{"compound": "a 5-atom Fe cluster on monolayer MoTe2", "system": "unreacted with the surface", "method": "rev-vdW-DF2", "remark": "the same calculation in r2SCAN+rVV10 missed its lab check; the flat form isn't level", "energy difference between heaped or upright and flat-lying structures (former minus latter) [eV]": -0.43}
{"compound": "bare CoSi2(111), ending in a Si-Co-Si trilayer", "system": "ordered monolayer of the amine C12H27N (R-NH2 → RNH2*, R = dodecyl), 5.47 molecules per nm², 2 per cell", "method": "BEEF-vdW on rev-vdW-DF2 geometries", "remark": "not checked against measurements; not every molecule is bonded to the surface", "energy change per molecule on reaction of the gas with the uncoated surface (negative if energy is released) [eV]": 0.04}
{"compound": "the gas-phase ligand exchange MoH3Cl2 + BH3 → MoH4Cl + BH2Cl", "method": "collision-limit rate theory on r²SCAN-D4//ωB97X-D3(BJ)", "remark": "not checked against measurements; no saddle was found, and the real rate may be far lower; the pair may lose H2 instead", "upper bound on log10 k_HPL at 100 °C (k in cm³/molecule/s)": -16.5, "upper bound on log10 k_HPL at 200 °C (k in cm³/molecule/s)": -14.8, "upper bound on log10 k_HPL at 300 °C (k in cm³/molecule/s)": -13.6, "upper bound on log10 k_HPL at 400 °C (k in cm³/molecule/s)": -12.8}
{"compound": "hydroxylated hexagonal La2O3(0001), with 10.0 OH per nm²", "system": "C atom (in CH3AlCl; bonded to 3 H and Al) of the adsorbed product of the step O-H* + AlMe2Cl → O-AlMeCl* + CH4, coverage 0.83 per nm²", "method": "r²SCAN+rVV10", "remark": "one of several forms of this termination; the surface is metastable, as it has a lower form; the product may have lower forms", "length of the shortest carbon–hydrogen bond [Å]": 1.09, "longest C-H bond distance [Å]": 1.10, "bond distance R(C–Al) [Å]": 1.97, "vertical offset Δz from the highest non-H atom of the pre-adsorption surface [Å]": 2.3}
{"compound": "monoclinic HfO2", "system": "(Sc_Hf–Y_Hf) defect complex, charge -1, spin 1/2, about C1 symmetry, nucleus: O with 3 Hf at 2.04 to 2.18 Å, 2.7 Å from the atom with the most spin", "method": "DD-PBE0 on HSE06 geometries", "remark": "this charge is never the stable one", "¹⁷O A_iso [MHz]": -9.95, "anisotropic ¹⁷O hyperfine coupling constant b (A∥ = a + 2b) [MHz]": -9.36, "Voronoi spin population of the atom [electrons]": 0.053}
{"compound": "Co(iPr-dad)2 adsorbed on Co/Si-terminated CoSi(100) precovered with 3.8 I per nm²", "system": "1.56 nm² cell, iPr-dad: 1,4-diisopropyl-1,4-diazabutadiene", "method": "rev-vdW-DF2", "remark": "this method missed its lab check on clean surfaces; the search may have missed a lower arrangement of the layer", "adsorbate binding energy (negative = attractive) [eV]": -2.33}
{"compound": "OH-covered a-SiO2 with 4.1 OH nm⁻²", "system": "reaction O-H* + O-Ni(iPr-amd)* → (O)2Ni* + HiPr-amd (later ligand exchange; following O-H* + Ni(iPr-amd)2 → O-Ni(iPr-amd)* + HiPr-amd; the grafted Ni is bonded to one O of the surface; iPr-amd = N,N'-diisopropylacetamidinato), 1.45 nm² cell", "method": "rev-vdW-DF2//r²SCAN+rVV10", "remark": "not checked against measurements; may be largely strain; one patch of a glass that a learned potential made", "reaction energy ΔE_r to the isolated products [eV]": 2.09, "reaction energy, final state = products on the surface before desorption [eV]": -0.16, "ΔE_des of the gaseous product [eV]": 2.25}
{"compound": "initially bare cubic TaN(100), after replacing 5.2 N per nm² by 3 F each", "system": "removal of one surface atom as Ta(g), 0.77 nm² cell", "method": "r²SCAN+rVV10", "remark": "not checked against measurements; a rebuilt layer, which a real surface needn't reach; an upper bound; r2SCAN+rVV10's magnetism here may be an artefact; the slab may be too thin; the starting surface has a lower form", "energy of removal at the most favourable site found, using surface ligands where any are needed [eV]": 8.74}
{"compound": "Ge at the (11-24)[1-100] symmetric tilt grain boundary in hcp Ru", "system": "one solute atom per 0.65 nm²", "method": "r2SCAN", "remark": "not checked against measurements; the host has moments that may be an artifact", "solute energy at the most stable free-surface site on either side of the fracture, relative to substitutional solution in bulk Ru (negative = segregates) [eV]": -2.61}
{"compound": "O vacancy with added F near the interface of Al2O3 on cation-terminated In0.5Ga0.5As(001)", "system": "0.1 Å into the In0.5Ga0.5As from interface 1, the upper cation-terminated (001) face of In0.5Ga0.5As against Al2O3", "method": "r2SCAN", "remark": "one site in one model; includes a wider rearrangement of the stack; not checked against measurements", "energy required to remove the F atom to a free neutral atom at fixed defect charge 0 [eV]": 3.85, "energy required to remove the F atom to a free neutral atom at fixed defect charge -1 [eV]": 5.83, "energy cost of removing the bound F as a free atom with the Fermi energy at the valence band edge E_v of In0.5Ga0.5As [eV]": 4.89, "BE w.r.t. free F atom (positive = bound, midgap E_F in In0.5Ga0.5As) [eV]": 4.80, "energy gain on capture of a neutral F atom from vacuum (Fermi level at the In0.5Ga0.5As conduction-band minimum, positive if exothermic) [eV]": 4.70}
{"compound": "amorphous Ga2O3", "system": "O atom (neighbours Ga at 1.84 Å (which has 4 O), Ga at 1.90 Å (5 O), Ga at 2.01 Å (5 O)), defect-free, quenched sample 7", "method": "HSE06 ΔSCF on r²SCAN geometries", "remark": "not checked against measurements; a learned potential made the glass", "O 1s core-level shift (CLS) from the mean O binding energy in the pristine film [eV]": -0.74}
{"compound": "Ga_Hf near the a-HfO2/a-In3GaZn2O8 interface", "system": "0.7 Å into the amorphous HfO2 from interface 2, at a site bonded to 8 O", "method": "HSE06", "remark": "one site in one model; this method missed its lab check", "defect level (0/-1) above E_V of a-In3GaZn2O8 [eV]": 1.08, "depth of the (0/-1) defect level below the conduction band edge of amorphous In3GaZn2O8 [eV]": 1.18, "defect level (0/-1) above E_V of a-HfO2 [eV]": 1.04, "depth of the (0/-1) defect level below the conduction band edge of amorphous HfO2 [eV]": 4.52}
{"compound": "bare Co(0001) slab", "system": "Ti atom (in Cl3Ti; bonded to 3 Cl, and to 2 Co of the surface) of the adsorbed product of the step TiCl4 → TiCl3* + Cl*, coverage 1.19 per nm²", "method": "RPBE ΔSCF on r²SCAN+rVV10 geometries", "remark": "its lab check passed, but had no case like this; its calibration, in a metal, may not carry over; the product may have lower forms; about the mean of a spin-split line; less sure for a transition metal in a compound", "Ti 2p3/2 binding energy (referenced to the Fermi level, calibrated to one measured line) [eV]": 454.68}
{"compound": "Si", "system": "(In_Si–Se_Si) defect complex, net spin 0 μB at charge +1 and 1 μB at charge 0", "method": "HISS", "remark": "such values missed their lab check", "vertical transition energy for radiative electron capture, initial charge state +1 [eV]": 0.15, "E_abs for electron photoemission to the conduction band from q = 0 (vertical) [eV]": 0.25, "vertical photoluminescence energy for hole capture at charge 0 [eV]": 1.17, "vertical hole photoionization energy of the defect in charge state +1 [eV]": 1.27}
{"compound": "cubic O3Y2", "space_group": "Ia-3, No. 206", "system": "Sn_Y defect, on the Y site with 6 O neighbours at a mean 2.28 Å, net spin 0 μB at charge +1 and 1 μB at charge 0", "method": "HISS", "remark": "one charge is never the lowest (negative U); such values missed their lab check", "relaxation energy in charge state +1, from the equilibrium geometry of charge state 0 [eV]": 1.73, "Huang–Rhys factor for lattice relaxation after the charge-state change 0 → +1, evaluated in charge state +1": 29, "effective phonon energy ħΩ in charge state +1, along the +1/0 configuration coordinate [meV]": 58, "effective phonon energy ħΩ in charge state 0, along the +1/0 configuration coordinate [meV]": 45}
{"compound": "HfZrO4", "space_group": "Pc", "system": "W on Hf's site next to interstitial H, net spin 2 μB at charge -1 and 1 μB at charge -2, in a metastable form at charge -2", "method": "HSE06", "remark": "the host also self-traps holes; such values missed their lab check", "free-to-bound emission linewidth at 0 K (hole capture in charge state -2) [eV]": 0.47}
{"compound": "gallium phosphide GaP", "system": "P_i defect, charge 0, Cs symmetry", "method": "RPBE at r²SCAN's lattice", "P–P bond length at the defect (64-site supercell, single k-point) [Å]": 2.145}
{"compound": "aluminum nitride AlN", "system": "(B_Al–Mg_Al) defect complex, charge 0, spin 1/2, about Cs symmetry", "method": "DD-PBE0 on HSE06 geometries", "net spin magnetization summed over all Al sites [electrons]": 0.01, "net spin magnetization summed over all B sites [electrons]": 0.00, "net spin magnetization summed over all Mg sites [electrons]": 0.00, "net spin magnetization summed over all N sites [electrons]": 0.99}
{"compound": "β-Si3N4(0001) surface terminated with 6.0 NH2 and 6.0 NH per nm²", "system": "band of the rock of NH2 bonded to Si (the higher in wavenumber of 2 such; one mode per cell) at the reacting site after the step N-H* + HfCp(NMe2)3 → N-Hf(C5H5)(NMe2)2* + HNMe2, 1.5 nm² cell", "method": "rev-vdW-DF2", "remark": "not checked against measurements; the product may have lower forms", "out-of-plane IR intensity per cell [km/mol]": 2.8}
{"compound": "ZnO (space group P6_3mc) doped with 5.9×10²⁰ cm⁻³ of Sr replacing 1.39% of the Zn atoms", "system": "periodic array of neutral dopants, at the undoped r2SCAN lattice, no spin-orbit coupling", "method": "r2SCAN", "remark": "not checked against measurements", "conduction band velocity renormalization v/v_undoped at the nominal Fermi level for one electron per dopant (corrected for Brillouin-zone folding)": 1, "unfolded conduction-band spectral weight at the Fermi level expected for one electron per dopant [%]": 97, "Sr character of the CB (at E_F for 1 e⁻ per dopant) [%]": 0.2, "projection of the pristine host conduction band onto the atom the dopant replaces, at the Fermi energy assuming one electron per dopant [%]": 0.6}
{"compound": "hydroxylated wurtzite ZnO(0001), with 5.6 bridging OH per nm²", "system": "surface Zn atom (bonded to 3 O, and to N of the adsorbate; 1.1 Å below the adsorbate-free surface's top heavy atom) beside the adsorbed product of the step O-H* + Sn(iPr)(NMe2)3 → O-Sn(iPr)(NMe2)2* + HNMe2, coverage 0.92 per nm²", "method": "HSE06 ΔSCF on r²SCAN+rVV10 geometries", "remark": "its lab check passed, but had no case like this; the slab has an unscreened polarization field; the slab's own field lowers the top's lines by roughly 0.2 eV against the substrate's; the product may have lower forms", "Zn 2p3/2 chemical shift referenced to the substrate's own Zn 2p3/2 line [eV]": 0.12}
{"compound": "Mo(100) with subsurface interstitial C", "system": "1.3 C atoms/nm², most stable site 2.15 to 4.3 Å deep", "method": "RPBE on rescaled rev-vdW-DF2 geometries", "remark": "the same calculation in rev-vdW-DF2 missed its lab check on pure metals", "absorption energy (μ_C = E(CH4) − 2 E(H2), gas-phase references, exothermic negative) [eV]": 2.42, "ΔE relative to on-surface C [eV]": 2.30}
{"compound": "amorphous InGaZnO4", "system": "O atom (bonded to 1 In and 1 Ga; to 2 In and 1 Ga without the defect; 1.67 Å from the defect) at interstitial H (charge +1; as a hydroxyl; nearest metals Ga at 2.5 Å, Ga at 2.5 Å, In at 2.8 Å, In at 2.8 Å and Ga at 3.2 Å)", "method": "LAK on r²SCAN geometries", "remark": "such values missed their lab check; a learned potential made the glass; includes a lasting rearrangement of the glass; the sign means little, as η is near 1", "¹⁷O NMR quadrupolar coupling parameter C_Q [MHz]": 5.04}
{"compound": "Ta at an Ti site in a-Ti35Al15N50", "system": "mean over sites", "method": "PBEsol on r²SCAN geometries", "remark": "not checked against measurements; a learned potential made the glass; some hops don't start from their lowest state; sites were chosen for an easy hop of the host's atom", "E_b(solute–V_Ti), neighbouring pair, positive for attraction [eV]": 0.12}
{"compound": "m-O2Zr", "system": "(Nb_Zr–Y_Zr) defect complex, charge -1, spin 1/2, about C1 symmetry, nucleus: Nb with 7 O at 2.01 to 2.28 Å, part of the defect and with the most spin", "method": "r²SCAN on HSE06 geometries", "remark": "transition-metal guests' couplings missed their lab check; much of the isotropic part may be the PAW potential's error; the PAW potential put a test molecule's isotropic part far off; the orbital term is left out, and may be large; in a test radical the isotropic part was over 25% off the all-electron value", "A_iso(⁹³Nb) [MHz]": -261}
{"compound": "gallium nitride GaN", "system": "(Ca_Ga–Ca_Ga) defect complex, charge -1, spin 1/2, about Cs symmetry, nucleus: Ga with 4 N at 1.94 to 1.95 Å, 4.49 Å from the atom with the most spin, mean of 2 alike", "method": "HSE06", "C_Q(⁶⁹Ga) [MHz]": -3.09, "EFG asymmetry (V_xx − V_yy)/V_zz": 0.65, "Voronoi spin population of the atom [electrons]": 0.000}
{"compound": "gas-phase reaction GeH4 + (CH3)2NNH2 → GeH3NHN(CH3)2 + H2", "method": "CCSD(T)//ωB97X-D3(BJ)", "ΔH of reaction at 298 K [kJ mol⁻¹]": 5.7}
{"compound": "hydroxylated α-Al2O3(0001) surface with 15.3 bridging OH groups per nm²", "system": "C atom (bonded to 3 H and O; one of 4 alike) of intact adsorbed Zr(OMe)4, coverage 0.73 per nm²", "method": "r²SCAN ΔSCF on r²SCAN+rVV10 geometries", "remark": "its lab check passed, but had no case like this", "C 1s BE (vs. E_vac of the adsorbate-free surface, one-point calibration to experiment) [eV]": 290.13}
{"compound": "precursor complex for gas-phase conversion of MoCl5 and SiH3OH into Mo(OSiH3)Cl4 and HCl", "system": "doublet; second reactant: a molecular model of a lone silanol, in its smallest model; surface modeled: silica", "method": "PW6B95-D3(BJ)//ωB97X-D3(BJ)", "remark": "not checked against measurements", "enthalpy minus the summed enthalpies of the isolated reactants, all at 298 K [kJ mol⁻¹]": -56.9}
{"compound": "bare Pt(111)", "system": "Cl atom (in Cl3W; bonded to W; one of 3 alike) of the adsorbed product of the step WCl4* → WCl3* + Cl* (earlier: WCl5 dissociates at its bond to Cl), coverage 0.94 per nm²", "method": "r²SCAN+rVV10", "remark": "the program warned about the relaxation's electronic state; the product may have lower forms", "bond distance R(Cl–W) [Å]": 2.27, "vertical offset Δz from the highest non-H atom of the pre-adsorption surface [Å]": 3.3}
{"compound": "bare Al(111) slab", "system": "C atom (in C4H10AlO; bonded to 3 H and C; one of 2 alike) of the adsorbed product of the step AlMe2(OiPr) → AlMe(OiPr)* + Me*, coverage 0.91 per nm²", "method": "RPBE ΔSCF on r²SCAN+rVV10 geometries", "remark": "not checked against measurements; the product may have lower forms; the hole is probably overscreened in this small cell", "core-level C 1s binding-energy shift (relative to C bonded to 3 H and C in gaseous AlMe2(OiPr), after adding the adsorbate-free surface's work function) [eV]": -0.80}
{"compound": "Ni interstitial in a-Si2N2O", "system": "charge +2, mean over cells' lowest sites", "method": "r2SCAN", "remark": "a learned potential made the glass; the guest binds to a flaw of the glass in some cells", "net atomic charge of Ni from Bader analysis [e]": 1.19, "net spin magnetization [Bohr magnetons]": 2}